Task: estimate the r2SCAN+rVV10 result for Sc₃SI₄Br₃ [P3m1].
Answer: electric field gradient (EFG) V_zz at scandium nuclei -0.61 ×10²¹ V/m², EFG asymmetry parameter η at the Sc site 0.08, size of the Sc NMR quadrupolar coupling C_Q 3.26 MHz, max. NQR freq. (Sc) 0.699 MHz, electric field gradient (EFG) V_zz at sulfur nuclei -0.50 ×10²¹ V/m² and EFG asymmetry parameter η at the S site 0.00

Task: estimate the r2SCAN meta-GGA result for Ca4Cu2Ga3 [C2/m].
Answer: electronic DOS at the Fermi energy 0.51 per eV per atom

Q: What does HSE06 hybrid DFT give for Ba₂O₂F₂ [C2/m]?
A: The calculated energy band gap is 5.0 eV.

Task: estimate the r2SCAN meta-GGA result for AuPt₂V [P4/mmm].
Answer: d(log moment)/d(log volume) 3.53 and K 194 GPa

Q: What does r2SCAN meta-GGA give for GaNiSc [Pnma]?
A: The nearest-neighbour bond length d(Ni–Ga) is 2.42 angstrom and the nearest-neighbour bond length d(Sc–Ni) is 2.69 angstrom.

Task: estimate the HSE06 hybrid DFT result for K2ZrGe2O7 [C2/c].
Answer: calculated smallest valence-to-conduction band separation at the same k-point 5.97 eV and calculated energy gap including spin-orbit interaction 5.94 eV

Q: What does r2SCAN+rVV10 give for SrCs₂BrCl₃ [Immm]?
A: The energy above the convex hull is 75 meV/atom, the cohesive energy of the solid is 3.72 eV per atom and the calculated density is 3.16 g/cm^3.

Q: What does r2SCAN meta-GGA give for Ga₂Ru₄MgSc [P4/mmm]?
A: The ρ × λ (worst axis) is 7.96 ×10⁻¹⁶ Ω m² and the transport spin polarization P_t is 3 %.